DFT results

Ra2InNbO6 (Fm-3m, No. 225) was studied in r²SCAN, where its magnetization M equals 0.00 μB/atom.
Ca15CuO16 (C2/m, No. 12) was studied in r2SCAN0 (remark: the magnetic order is undecided), where its magnetization M equals 0.00 μB/atom.